Within DD-r2SCANH with spin-orbit coupling, Li₄OI₂ (No. 139) is found to have a difference between the lowest direct and fundamental band gaps (E_dir − Eg) in DD-r2SCANH of 0.27 eV.
Within r2SCAN+rVV10, Sr₂ScIrSb₂ (No. 115) is found to have a crystallographic density Dx of 6.84 g/cm³, a formation energy ΔEcp relative to the most competing phases of 260 meV/atom, an E_coh of 4.44 eV per atom and an electronic density of states at the Fermi level N(EF) of 0.30 per eV per atom.
Within DFT-r2SCAN, KNi₂As₂ (No. 139) is found to have a crystallographic density Dx of 5.06 g/cm³, an E_coh of 3.62 eV per atom and an electronic density of states at the Fermi level N(EF) of 0.53 per eV per atom.
Si: the Si(001) surface with 2 Cl and 1 Si added, structure 73f537 was studied in our DFT code (PBEsol), where its E − E_initial equals 0.05 eV.
Within DFT-r2SCAN, the (11-20) surface of Zr3Nb2Ga3B (P63/mcm) is found to have a work function Φ of 4.25 eV.
−1.1%-strained GaAs with one Sn atom knocked off its site was studied in PBEsol Born-Oppenheimer dynamics with relativistic knock-on kinematics, where its e-beam energy at the onset of atomic displacement equals 413 keV.
Within r2SCAN+rVV10, RbPb₂F₅ (No. 140) is found to have a crystallographic density Dx of 6.77 g/cm³, a formation energy ΔEcp relative to the most competing phases of 62 meV/atom and an E_coh of 4.05 eV per atom.
H/Si₂Ge₂/H (strain +2.1%, 2.5E13 holes/cm²) was studied in VASP (PBE, rigid bands), where its Stark shift ΔEg equals -111 meV.
PtCu (No. 221) (compare: structure) was studied in LDA against the same structure, where its total energy in the local density approximation minus that of the lower structure in the attempt's report equals 60 meV/atom.
Within our DFT code (LDA), Tl in a dilute Cu–Tl alloy at 205 °C and +0.4 GPa (remark: positive pressure is hydrostatic tension) is found to have a solute–vacancy exchange barrier of 0.315 eV, a relaxation volume per solute atom of 11.8 Å³, an attempt rate of 2.20 THz and a decimal logarithm of the solute diffusion coefficient in square centimetres per second of -20.13.
Within DFT-r2SCAN, CaDy₂ThS₆ (No. 11) is found to have an E_f of -2.35 eV per atom.
Within r2SCAN+rVV10, the (111) surface of ScRu2Sb (Fm-3m) is found to have a specific surface energy of 2.60 J m⁻².
Within r2SCAN+U, PbFeO₃ (No. 146) is found to have a magnetic moment per atom of 0.00 Bohr magnetons per atom.
Within DFT-r2SCAN, K₂Hg(SeO₃)₂ (No. 166) is found to have a magnetic moment per atom of 0.00 Bohr magnetons per atom.
BP containing 10^19 Be atoms/cm³, grown at 1100 °C and anion richness 0 (0 = anion-poor, 1 = anion-rich) was studied in our DFT code (r2SCAN), where its log₁₀(p/cm⁻³) equals 18.85, its acceptor level EA equals 0.0727 eV and its chemical potential excess over saturation equals -0.195 eV.
Within DFT-PBE, NaW2P3 (P63/mmc) (no spin) is found to have a calculated E_gap of 0.00 eV.
Within DFT-r2SCAN, BaNH (No. 62) is found to have an atomic volume of 17.7 Å^3/atom.
the PaO₂(111) surface (No. 225) was studied in DFT-PBE, where its work function Φ equals 2.65 eV.
Within DD-r2SCANH with spin-orbit coupling, cubic perovskite CsMgCl₃ is found to have a difference between the lowest direct and fundamental band gaps (E_dir − Eg) in DD-r2SCANH of 0.17 eV.
RePt₃B (No. 164) was studied in DFT-r2SCAN, where its atomic volume equals 13.4 Å^3/atom.
LiTl₂InCl₆ (No. 87) was studied in r2SCAN+rVV10, where its CBM effective mass equals 0.79 m0.
LaThAl₄ (No. 191) was studied in DFT-r2SCAN, where its atomic volume equals 24.5 Å^3/atom.
TmRhSb (No. 62) was studied in DFT-PBEsol, where its E_f equals -1.01 eV per atom.
Within VASP (PBEsol), GaSb, doped with 10^18.16 cm⁻³ Zn, grown at 400 °C with anion share 0.7 (remark: in holes, at the solubility limit) is found to have a log10 of the maximum achievable doping in cm⁻³ of 20.55.